Q: What does r2SCAN meta-GGA give for Ta diffusion along the Σ3 (111)[1-10] symmetric tilt grain boundary in fcc Cu (remark: this method missed its lab check)?
A: The segregation energy, E_seg, with respect to the most stable bulk site in Cu (negative for attraction) is -0.01 eV.